First-principles data

Task: estimate the GGA-PBEsol result for the N3TiZr2(001) surface (Immm, no. 71) (14.1 Å thick).
Answer: mean density of states in a window of roughly ±0.2 eV centred on EF 0.472 states/eV per atom

Q: What does GGA-PBE give for the CoRh(11-20) surface (R-3m, no. 166) (5.3 Å thick)?
A: The mean density of states in a window of roughly ±0.2 eV centred on EF is 1.308 states/eV per atom, the spin polarization near the Fermi level is -41.37 % and the highest spin moment of any atom is 2.030 Bohr magnetons.